Computed values

[mBEEF] Cr₇Ge (space group No. 200), under biaxial strain of -1% in the (111) plane: computed band gap = 0.00 eV